Simulation summary

At the hybrid DFT (HSE06) level, Al4NP2As [P-4m2] shows a volume per atom of 17.8 A^3/atom. According to TM, magnesium zinc telluride (Mg2ZnTe3) [P-3m1, trigonal] has an average DOS within approximately ±0.2 eV of the Fermi level of 0.192 states/eV per atom. According to DFT-PBEsol, SrCa3Bi6 [C2] has a formation energy from the elements of -0.67 eV per atom. At the r2SCAN+D3(BJ) level, BiPTe2I2 [Pm] shows a lattice parameter a of 6.910 Å, a b-axis length of 4.130 Å, a lattice constant c of 7.418 Å, a crystallographic density D_x of 5.879 g/cc, a mean nearest-neighbour distance of 2.856 Å and an average distance from I to its 3 nearest neighbors of 3.212 Å.